{"compound": "wurtzite AlN carrying Ti on the cation sublattice at 8.33% site occupancy and C on the anion sublattice at 8.33% site occupancy", "system": "no applied stress, one quasirandom Al₄₄Ti₄C₄N₄₄ supercell, single-domain homogeneous reversal by way of the h-BN-type structure", "method": "r2SCAN+rVV10", "mean travel of the anions relative to the cations [Å]": 1.143, "effective charge of an anion over its travel [e]": -3.06}
{"compound": "Y/H co-substituted polar orthorhombic HfO₂, Y at 3.12% of the cation sublattice and H at 1.56% of the anion sublattice", "system": "all stresses relaxed to zero, one SQS model Hf₃₁YO₆₃H, homogeneous (not domain-wall) switching with polar and spacer layers swapped", "method": "r2SCAN+rVV10", "mean travel of the anions relative to the cations [Å]": 0.564, "effective charge of an anion over its travel [e]": -1.93}
{"compound": "polar orthorhombic (Pca21) HfO₂ with Y on 6.25% of the cation sites and compensating vacancies on 1.56% of the O sites", "system": "biaxially strained (-1%) (111) film, single Hf₃₀Y₂O₆₃ SQS, coherent polarization reversal through the tetragonal structure", "method": "r2SCAN+rVV10", "mean travel of the anions relative to the cations [Å]": 0.547, "effective charge of an anion over its travel [e]": -1.95}
{"compound": "GaN (wurtzite), In content 16.7% of cation sites", "system": "ε = +2% (biaxial), (0001) film, Ga₄₀In₈N₄₈ SQS supercell, collective wurtzite-to-wurtzite inversion via the layered-hexagonal geometry", "method": "r2SCAN+rVV10", "mean travel of the anions relative to the cations [Å]": 1.221, "effective charge of an anion over its travel [e]": -3.04}
{"compound": "polar orthorhombic (space group No. 29) Hf₀.₅Zr₀.₅O₂ with La on 6.25% of cation sites, compensating V_O on 1.56% and uncompensated V_O on 3.12% of O sites", "system": "zero stress, one Hf₁₅Zr₁₅La₂O₆₁ SQS supercell, coherent switching path through the t-phase", "method": "r2SCAN+rVV10", "remark": "the tetragonal structure is distorted", "mean travel of the anions relative to the cations [Å]": 0.516, "effective charge of an anion over its travel [e]": -1.90}
{"compound": "ZnO (wurtzite), In content 12.5% of cation sites, compensating cation vacancies 6.25% of cation sites", "system": "no applied stress, one quasirandom Zn₃₉In₆O₄₈ supercell, single-domain homogeneous reversal by way of the h-BN-type structure", "method": "r2SCAN+rVV10", "mean travel of the anions relative to the cations [Å]": 0.988, "effective charge of an anion over its travel [e]": -1.99}
{"compound": "ZnO (wurtzite), Ca content 25% of cation sites", "system": "ε = 0% (biaxial), (0001) film, Zn₃₆Ca₁₂O₄₈ SQS supercell, collective wurtzite-to-wurtzite inversion via the layered-hexagonal geometry", "method": "r2SCAN+rVV10", "mean travel of the anions relative to the cations [Å]": 1.101, "effective charge of an anion over its travel [e]": -2.03}
{"compound": "O-deficient orthorhombic Pca2_1 ZrO₂ with uncompensated vacancies on 3.12% of the O sites", "system": "(111) film strained -2% biaxially, Zr₃₂O₆₂ model cell, polarization reversed uniformly by way of the tetragonal structure", "method": "r2SCAN+rVV10", "mean travel of the anions relative to the cations [Å]": 0.655, "effective charge of an anion over its travel [e]": -1.98}
{"compound": "Sr/Ge co-substituted wurtzite AlN with cation-site fractions of 12.5% Sr and 12.5% Ge", "system": "no applied stress, one quasirandom Al₃₆Sr₆Ge₆N₄₈ supercell, single-domain homogeneous reversal by way of the h-BN-type structure", "method": "r2SCAN+rVV10", "mean travel of the anions relative to the cations [Å]": 1.219, "effective charge of an anion over its travel [e]": -2.99}
{"compound": "polar orthorhombic (Pca21) HfO2 with La on 6.25% of the cation sites and Ta on 6.25% of the cation sites", "system": "(001) film at 0% biaxial strain, one quasi-random Hf28La2Ta2O64 cell, uniform polarization reversal through the tetragonal structure", "method": "r2SCAN+rVV10", "remark": "the tetragonal structure is distorted", "mean travel of the anions relative to the cations [Å]": 0.558, "effective charge of an anion over its travel [e]": -1.95}
{"compound": "Hf₀.₅Zr₀.₅O₂ in space group Pca2₁ (No. 29)", "system": "(101) film, -2% biaxial strain, Hf₁₆Zr₁₆O₆₄ SQS cell, homogeneous polarization switching with polar and spacer layers interchanged", "method": "r2SCAN+rVV10", "mean travel of the anions relative to the cations [Å]": 0.603, "effective charge of an anion over its travel [e]": -1.97}
{"compound": "polar orthorhombic (Pca21) HfO₂ with Gd on 6.25% of the cation sites and compensating vacancies on 1.56% of the O sites", "system": "-3% biaxially strained (111) film, disorder represented by a single Hf₃₀Gd₂O₆₃ SQS, concerted polarization flip via Pbcm as the oxygens pass between cations from one side of their plane to the other", "method": "r2SCAN+rVV10", "mean travel of the anions relative to the cations [Å]": 0.660, "effective charge of an anion over its travel [e]": -2.03}
{"compound": "wurtzite GaN with Be on 8.33% of the cation sites and Zr on 8.33% of the cation sites", "system": "stress-free, one quasi-random Ga40Be4Zr4N48 cell, uniform polarization reversal through the layered hexagonal structure", "method": "r2SCAN+rVV10", "mean travel of the anions relative to the cations [Å]": 1.237, "effective charge of an anion over its travel [e]": -2.97}
{"compound": "In/La co-substituted wurtzite AlN with cation-site fractions of 8.33% In and 8.33% La", "system": "no applied stress, one quasirandom Al₄₀In₄La₄N₄₈ supercell, single-domain homogeneous reversal by way of the h-BN-type structure", "method": "r2SCAN+rVV10", "mean travel of the anions relative to the cations [Å]": 1.209, "effective charge of an anion over its travel [e]": -2.96}